Computed values

A gallium substitutional on tin (GaSn) in Ba₃Sn₂ [P4₃2₁2] (in the growth that favours it most) was studied in r2SCAN with HSE06 band edges, where its formation energy (EF = Eg/2) equals 0.72 eV.
Within r2SCAN meta-GGA, a neutral vacant rhodium site (VRh) in Rh₄Sn₁₃Sr₃ [Pm3̄n] (Rh-rich) is found to have an energy of formation with atoms fixed at their unrelaxed positions of 2.60 eV and a net magnetic moment change Δμ of 0.0 μB.
the H₂O₃PRb (100) surface [P2₁/c] (top layer H, then P, O, RbO and O, from the bulk band edges) was studied in r2SCAN meta-GGA, where its ionization potential equals 7.05 eV.
An antimony substitutional on tellurium (SbTe) in MgO₄Te [P2/c] was studied in r2SCAN with HSE06 band edges (remark: further charges may be stable), where its ZPL position for electron capture by a center of charge 0 equals 1.95 eV, its Franck-Condon shift dFC for capture of an electron by a center of charge 0 equals 1.09 eV, its mean phonon energy Eph for capture of an electron by the 0 charge state equals 58 meV, its lower bound on the Huang–Rhys factor S for electron capture in charge state 0 equals 18.7, its classical electron capture barrier for charge state 0 equals 0.17 eV and its peak emission energy Eem for electron capture at charge 0 (if radiative) equals 0.86 eV.
A self-trapped hole in Te-I was studied in r2SCAN+rVV10 (remark: no self-trapped carrier was found), where its trapping energy equals 0.00 eV.
Within HSE06 hybrid DFT, a lutetium interstitial (Luᵢ) in B₅Lu₃O₁₂ [Pmna] is found to have an acceptor ionization energy (0/-1) of 6.92 eV and a (0/-1) acceptor level below the conduction band of 0.25 eV.
Within r2SCAN meta-GGA, Cu and Nb on each other's sites in Cu₃Nb₂O₈ [P1̄] (charge: 0) is found to have an energy required to interchange two atoms on nearby lattice sites of 1.87 eV.
Within r2SCAN with HSE06 band edges, a vacant boron site (VB) in B₄O₇Pb [Pmn2₁] (site 4b at 0.25 0.82 0.97) (remark: further charges may be stable) is found to have a (-2/-3) triple acceptor level above the valence band of 1.70 eV and a (-2/-3) triple acceptor level below the conduction band of 3.93 eV.
Within HSE06 hybrid DFT, a silicon substitutional on gallium (SiGa) in chalcopyrite-ordered GaSb₀.₅As₀.₅ is found to have a (+1/0) donor level above the valence band of 1.07 eV and a donor ionization energy (+1/0) of 0.00 eV.
Within r2SCAN with HSE06 band edges, an aluminum substitutional on titanium (AlTi) in ordered BaZr₀.₅Ti₀.₅O₃ [Fm3̄m] is found to have an unpaired-electron count n_unp at a net charge of +1 of 0.00, an unpaired-electron count n_unp at a net charge of 0 of 1 and an unpaired-electron count n_unp at a net charge of -1 of 0.00.
Within r2SCAN meta-GGA, a random alloy of V₁.₅Cr₁.₅S₄ [C2/m] is found to have an E_mix of 10.5 meV per atom, an interaction parameter Ω of 0.098 eV per shared site, a total spin moment per atom of 0.00 μ_B/atom, a volumetric mass density of 4.04 g/cm3 and a volume expansion relative to Vegard's rule of -0.5 %.
A fluorine substitutional on oxygen (FO) in ordered AgGa₀.₅Al₀.₅O₂ [P3̄m1] (site 2d at 1/3 2/3 0.08, in equilibrium with the phases into which the crystal would decompose) was studied in r2SCAN with HSE06 band edges, where its formation energy (EF = Eg/2) equals 1.06 eV.
The (001) surface of Sr2FeO3F [P4/nmm] (ending in F over Sr) was studied in r2SCAN+U, where its shift of the outer F atoms toward the vacuum, relative to the slab midplane equals -0.09 Å.
Within r2SCAN+rVV10, the C₃₆H₃₄N₂NiO₆ (011̄) surface [P1̄] (top layer H, then H (out of C₂OH), H, CH, H, H (out of CH₂), C₂H (out of C₃H₂), C (out of CN), N (out of CN), CH (out of C₃H₂), CH (out of CH₂), H, C, C₂O (out of C₂OH) and 3 H, from the bulk band edges) is found to have an ionization potential of 4.77 eV.
Within HSE06 hybrid DFT, a carbon substitutional on oxygen (CO) in zircon-type O₄PSc [I4₁/amd] (remark: further charges may be stable) is found to have an acceptor ionization energy (0/-1) of 3.70 eV, a (0/-1) acceptor level below the conduction band of 2.99 eV, a (-1/-2) double acceptor level above the valence band of 4.78 eV and a (-1/-2) double acceptor level below the conduction band of 1.92 eV.
A fluorine substitutional on oxygen (FO) in CaB₅O₈(OH)·H₂O [P2₁/c] (site 4e at 0.21 0.07 0.07, in the growth that favours it most) was studied in r2SCAN+rVV10 with HSE06 band edges, where its formation energy E_f of the defect with charge +1 for a Fermi level at the top of the valence band equals -1.64 eV and its formation energy E_f of the defect with charge -1 for a Fermi level at the top of the valence band equals 5.97 eV.
The (0001) surface of BaZn2V2O8 [P-3] (ending in half a plane of Ba over 3 O) was studied in r2SCAN meta-GGA, where its shift of the outer Ba atoms toward the vacuum, relative to the slab midplane equals -0.66 Å.
A pair made of a gallium substitutional on silicon and interstitial oxygen (Ga_{Si}–Oᵢ) in zinc-blende Si₀.₅Ge₀.₅ (an ordered alloy) was studied in HSE06 hybrid DFT, where its binding energy of the complex (positive = bound) for Ga_{Si}⁻¹ + Oᵢ⁰ ⇌ (Ga_{Si}–Oᵢ)⁻¹ equals -0.02 eV.
Within r2SCAN meta-GGA, the Ca₅MgZn₂ (001) surface [I4/mcm] (top layer Mg, then 2 Ca) is found to have a workfunction of 3.31 eV.
Within r2SCAN meta-GGA, a dilute As solute in Cd₃Er [Cmcm] (remark: it replaces Cd; with a chemical potential of -0.17 eV for the replaced atom) is found to have a solution energy referenced to the solute's elemental chemical potential of -0.91 eV.
the weberite-type Ag₂F₇GaNi (011) surface (top layer F (out of 3 F), then F, 2 F, AgNi₂Ga, 2 F, F, 3 F and F, from the bulk band edges) was studied in HSE06 hybrid DFT, where its ionization potential equals 8.66 eV.
Within r2SCAN meta-GGA, the Cu₂NiZn₅ (114) surface [I4/mmm] (top layer Cu2NiZn5, then Cu2NiZn5) is found to have a mean in-plane tensile surface stress of 3.2 N/m.
Within r2SCAN meta-GGA, the CaCuF₄ (100) surface [I4/mcm] (top layer 2 F, then CaCu) is found to have a surface energy σ of 0.63 J/m².
Within r2SCAN meta-GGA, a dilute Mo solute in GeIrMn₃ [P2₁3] (remark: it replaces Mn) is found to have a ΔH_soln (at solute saturation) of 0.64 eV, a solute relaxation volume of 0.9 Å³ per solute atom and a magnetic moment of the solute atom of 0.2 μB.